Simulation summary

Compound & System & Method & Remark & Mixing energy relative to isostructural AlN and AlP sheets [meV/atom] \\
\hline
Al2 N1 P1 & two-dimensional crystal & SevenNet-0 (machine-learned potential) & doubtful: the cell and its end members may not have kept one structure & 192.5 \\